{"compound": "Ir₄P₃N₅", "space_group": "P1", "method": "DFT-LDA", "energy of mixing ΔE_mix (reference states: IrN₂ and IrP₂, both in space group P21/c) [meV/atom]": 105.0}